Calculated properties

Q: What does PET-MAD (on structures that it relaxed, not DFT) give for an orthorhombic La3Cu4Pb4(011) slab (space group Immm, No. 71)?
A: The dissociative adsorption barrier of gas-phase H2 (MLIP, on MLIP-relaxed structures) is 0.36 eV and the dissociation barrier of adsorbed H2 (MLIP, on MLIP-relaxed structures) is 0.53 eV.

Task: estimate the PET-MAD (on structures that it relaxed, not DFT) result for an orthorhombic YNiGeSi(131) slab (space group Cmcm, No. 63).
Answer: dissociative adsorption barrier of gas-phase H2 (MLIP, on MLIP-relaxed structures) 0.00 eV and dissociation barrier of adsorbed H2 (MLIP, on MLIP-relaxed structures) 0.26 eV

Task: estimate the PET-MAD (on structures that it relaxed, not DFT) result for the (111) surface of NiAlSi (space group F-43m).
Answer: dissociative adsorption barrier of gas-phase H2 (MLIP, on MLIP-relaxed structures) 0.50 eV

Task: estimate the PET-MAD (on structures that it relaxed, not DFT) result for a rhombohedral Ga2Ti4N3(0001) slab (space group R-3m, No. 166).
Answer: dissociative adsorption barrier of gas-phase H2 (MLIP, on MLIP-relaxed structures) 0.92 eV

Q: What does PET-MAD (on structures that it relaxed, not DFT) give for a hexagonal ZrBeSi(10-12) slab (space group P6_3/mmc, No. 194)?
A: The dissociative adsorption barrier of gas-phase H2 (MLIP, on MLIP-relaxed structures) is 0.00 eV and the dissociation barrier of adsorbed H2 (MLIP, on MLIP-relaxed structures) is 0.12 eV.

Q: What does PET-MAD (on structures that it relaxed, not DFT) give for a CaF2-type PtGa2(111) slab?
A: The dissociative adsorption barrier of gas-phase H2 (MLIP, on MLIP-relaxed structures) is 0.73 eV.

Q: What does PET-MAD (on structures that it relaxed, not DFT) give for an orthorhombic Tm3Cu4Ge4(121) slab (space group Immm, No. 71)?
A: The dissociative adsorption barrier of gas-phase H2 (MLIP, on MLIP-relaxed structures) is 0.16 eV and the dissociation barrier of adsorbed H2 (MLIP, on MLIP-relaxed structures) is 0.33 eV.